SrEu9Si6 [I4/m] was studied in PBE+U, where its a equals 7.931 Å and its c-axis lattice parameter equals 15.49 Å. In2SnGeTe4 [P2/m] was studied in r²SCAN, where its a equals 7.559 Å, its b-axis lattice constant equals 4.398 Å, its c-axis lattice parameter equals 7.597 Å, its density equals 6.479 g/cm3, its mean nearest-neighbour (NN) spacing equals 3.058 Å and its conventional unit-cell parameter β equals 109.0 °.